According to r2SCAN, trigonal V2NiCoSb4 (space group No. 164) (ε_biax = +1.5% in the (0001) plane) has a unit cell dimension a of 3.810 Å, a lattice parameter c of 11.76 Å, a density ρ of 7.940 g/cm³, a mean nearest-neighbor separation of 2.600 Å, a smallest first-neighbour distance of nickel of 2.582 Å and a maximum first-shell bond length around nickel of 2.582 Å.
According to r²SCAN+rVV10, tetragonal Ni3IrY4 (space group No. 139) (remark: doubtful: it includes the strain energy of another functional's geometry) has a formation enthalpy of -0.48 eV atom⁻¹.
At the r²SCAN+rVV10 level, Fe3As2O8 (space group P-1) shows a maximum site-projected spin moment of 3.492 Bohr magnetons.
According to HLE17, thortveitite (Sc2Si2O7) (space group No. 12) (at 5 gigapascals) has a mh* (harmonic average over directions) of 3.644 m0.